Task: estimate the r2SCAN result for CrAs(20-23) [P63/mmc, hexagonal].
Answer: surface energy per unit area 1.3 J m-2

Task: estimate the r2SCAN result for Mn3Ta5 [P-4m2, tetragonal] (remark: the magnetic order is undecided).
Answer: largest site-resolved magnetic moment 3.25 Bohr magnetons, saturation magnetic polarisation Js 0.27 T, absolute DOS spin polarization at EF 9 % and ferromagnetic stabilization energy relative to the lowest competing magnetic order -18 meV per magnetic atom

Task: estimate the r2SCAN+U result for ScPO4 [Cmcm].
Answer: shear modulus G 65 GPa and modulus of elasticity 161 GPa

Q: What does r2SCAN give for Sr2Al2SiO7 [Cmm2]?
A: The high-frequency dielectric constant ε∞ (r2SCAN) is 2.80.